r2SCAN predicts that Hf2CSi (space group Pmmn) has a lattice constant a of 3.254 Å, a lattice constant b of 5.109 Å, a lattice constant c of 7.519 Å, a density of 10.55 g/cm³ and a mean distance to the nearest neighbour of 2.342 Å.
PBEsol predicts that TiZrHf$_{2}$Si$_{4}$ (space group No. 25) has a lattice constant a of 3.760 Å, a lattice constant b of 7.515 Å, a lattice constant c of 4.714 Å, a density of 7.585 g/cm³ and a mean distance to the nearest neighbour of 2.651 Å.